Computed values

Compound & Symmetry & System & Method & Remark & Result & measured \\
\hline
PdAuNiSn2 & P3m1 & - & DFT (r2SCAN) & - & near-Fermi-level density of states (DOS, window half-width ≈ 0.2 eV) 0.376 states/eV per atom & - \\
MgCu2O3 & Pmmn & point defect C_O (5-fold site), 16.7% C-doped & r²SCAN+D4 & - & near-Fermi-level density of states (DOS, window half-width ≈ 0.4 eV) 0.326 states/eV per atom & - \\
RuIr3Co & - & (001) film, about 10 Å thick (on the ordered crystal's own axes), with Cu for the outermost Ir & DFT-PBEsol & - & theoretical band gap 0.00 eV & - \\
Ca2Cu3 & P-3m1 & (10-10) surface, 10.6 Å film & hybrid DFT (HSE06) & doubtful: it includes the strain energy of another functional's geometry & γ_surf 0.92 J/m2 & - \\
SrZn2InGa & Imm2 & - & BLYP & doubtful: it includes the strain energy of another functional's geometry & formation energy per atom -0.34 eV atom⁻¹ & - \\
V3Al & P4/mmm & point defect Ta_V (9-fold site), 4.17% Ta-doped & DFT-PBEsol & - & near-Fermi-level density of states (DOS, window half-width ≈ 0.4 eV) 0.859 states/eV per atom & - \\
VIr3In2 & P4/mmm & (110) surface plane, 6.2 Å slab & DFT (LDA) & - & E_vac − EF 4.72 eV & - \\
La2IrRhP2O2 & P-4m2 & point defect V_O^0 (site 1 of 2), 32-atom supercell, elemental reference states & r²SCAN+D3(BJ) & - & formation enthalpy 5.74 eV & - \\
Na4Zn2TiSnS2Se6 & Cm & - & DFT-PBEsol & - & electron effective mass m* 0.25 m0 & - \\
LaPdAuSn2 & P4/nmm & - & DFT (r2SCAN) & - & theoretical band gap 0.00 eV & - \\
Ca4IrCu & C2/c & - & DFT-PBEsol & without LO-TO splitting & highest-frequency Γ mode without LO–TO splitting 241 cm^-1 & - \\
PaO2 & Fm-3m & (110) surface, 5.7 Å film & DFT (r2SCAN) & - & γ_surf 1.60 J/m2 & - \\
Cu3Al & P6_3/mmc & point defect H_i^0, supercell of 24 atoms & WC & - & near-Fermi-level density of states (DOS, window half-width ≈ 0.4 eV) 0.290 states/eV per atom & - \\
HfVO4 & P2/c & neutral Hf-on-V antisite, 24-atom cell & r²SCAN+D3(BJ) & - & total spin moment per cell 3 Bohr magnetons; highest spin magnetic moment among all atomic sites 0.836 Bohr magnetons & - \\
ilmenite-type cadmium metastannate & - & - & DSH & - & theoretical widest band gap in the vicinity of the Fermi level 3.504 eV; theoretical energy separation between the highest filled and lowest empty states 3.504 eV & band gap = 3.07 eV (ilmenite) \\
HfZr2Cu & P4/mmm & - & DFT (r2SCAN) & - & near-Fermi-level density of states (DOS, window half-width ≈ 0.4 eV) 0.852 states/eV per atom & - \\
calcium titanate-type magnesium aluminum oxide & - & point defect Sn_Mg, 1 in every 6 substituted & DFT (LDA) & doubtful: it includes the strain energy of another functional's geometry & energy of substitution 6.25 eV & - \\
RhAg2F8 & C2/m & (100) surface plane, 9.6 Å slab & DFT (LDA) & - & near-Fermi-level density of states (DOS, window half-width ≈ 0.2 eV) 0.759 states/eV per atom; spin polarization near the Fermi level -56.50 %; highest spin magnetic moment among all atomic sites 0.874 Bohr magnetons & - \\
SrMgCuF8 & Cm & - & SevenNet-l3i5 (machine-learned potential) & - & formation energy per atom -2.49 eV atom⁻¹ & - \\
LaIrGe & P63/mmc & neutral H interstitial, 24-atom cell & DFT-PBEsol & - & near-Fermi-level density of states (DOS, window half-width ≈ 0.4 eV) 0.758 states/eV per atom & - \\
CdGeTeO6 & P312 & (11-20) surface, 5.1 Å film & HISS & - & theoretical band gap 3.98 eV & - \\
KHSe3 & P-1 & (100) surface plane, 6.3 Å slab & DFT (LDA) & - & VBM depth below vacuum 4.68 eV & - \\
AlGa3S4I4 & Cm & - & DD-PBE0 & - & theoretical band gap 2.60 eV & - \\
Fe6BSi2 & P31m & point defect Si_Fe^0 (14-fold site), 27-atom supercell, elemental reference states & DFT-PBEsol & - & formation enthalpy 0.40 eV & - \\